migration of interstitial C along the Σ5 (210) symmetric tilt grain boundary about [001] in CsCl-structured RuAl; RPBE (remark: not checked against measurements); activation energy for migration along [001] 0.74 eV; activation energy for migration along [1-20] 2.17 eV; lowest-direction migration energy relative to bulk -0.81 eV; migration barrier in the easiest direction minus the bulk's, plus the segregation energy -1.44 eV
titanium(IV) carbide (Fm-3m, no. 225), Cr diffusing interstitially; r²SCAN (remark: not checked against measurements); migration barrier in all three dimensions 0.88 eV; transition-state solution energy of Cr, highest saddle, vs. elemental bulk Cr 7.59 eV
diffusion of the pair of substitutional S and a vacancy on Ni sites in bulk NiAl; RPBE (remark: the same calculation in r2SCAN missed its lab check); diffusion barrier 2.48 eV
diffusion of the pair of substitutional Si and a vacancy on Al sites along the coincidence interface of Al3Sc(111) with Ta-terminated WC-type TaN(0001), matched at 1:4 surface cells, rotated by 0°, TaN strained by -1.6% and -1.6%; RPBE (remark: the same calculation in r2SCAN missed its lab check; an idealized interface); activation energy for migration along [10-1] 1.15 eV; activation energy for migration along [-12-1] 1.15 eV; lowest-direction migration energy relative to bulk 0.16 eV; migration barrier in the easiest direction minus the bulk's, plus the segregation energy 0.16 eV
trinickel silicide (Pm-3m, no. 221), Re diffusing by the vacancy mechanism, on Ni's site, paired with a vacancy of Ni; optB86b-vdW on r2SCAN geometries (remark: not checked against measurements; activation energies built on it missed their lab check); migration barrier in all three dimensions 1.07 eV; highest saddle-point energy for solute jumps, relative to the most stable solute–vacancy pair 1.02 eV
diffusion of the interstitial H along the coincidence interface of Si-terminated CoSi2(111) with N-terminated WC-type TaN(0001), matched at 7:12 surface cells, rotated by 10.9°, TaN strained by -2.2% and -2.2%; RPBE (remark: the same calculation in r2SCAN missed its lab check; an idealized interface; a lower structure may exist; the clean interface may be only metastable); activation energy for migration along [-101] 1.25 eV; activation energy for migration along [1-21] 1.25 eV; lowest-direction migration energy relative to bulk 1.04 eV; migration barrier in the easiest direction minus the bulk's, plus the segregation energy 0.06 eV
vanadium(III) nitride (P-6m2, no. 187), Sn diffusing interstitially; r²SCAN (remark: not checked against measurements); migration energy in the (001) plane 2.09 eV; transition-state solution energy of Sn, highest saddle, vs. elemental bulk Sn 17.91 eV
diffusion of the O self-interstitial along the (011) twin boundary in monoclinic HfO2, charge -2; HSE (remark: the same calculation in r2SCAN missed its lab check; no finite-size charge correction; the two grains differ in potential); activation energy for migration along [100] 1.10 eV; migration energy in the plane, orthogonal to [100] 1.10 eV; lowest-direction migration energy relative to bulk 0.86 eV
trimolybdenum silicide (Pm-3n, no. 223), Os diffusing interstitially; PBEsol on r2SCAN geometries (remark: not checked against measurements; a lower, disordered structure isn't counted); migration barrier in all three dimensions 1.21 eV; transition-state solution energy of Os, highest saddle, vs. elemental bulk Os 8.24 eV; relative energy of the true interstitial configuration, referenced to the most stable configuration with the atom on a host site 0.22 eV; migration barrier for purely interstitial diffusion, without occupying a host lattice site 1.20 eV
zirconium(IV) carbide (Fm-3m, no. 225), Cd diffusing interstitially; PBEsol on r2SCAN geometries (remark: not checked against measurements); migration barrier in all three dimensions 3.33 eV; transition-state solution energy of Cd, highest saddle, vs. elemental bulk Cd 10.89 eV; relative energy of the true interstitial configuration, referenced to the most stable configuration with the atom on a host site 2.21 eV; migration barrier for purely interstitial diffusion, without occupying a host lattice site 1.12 eV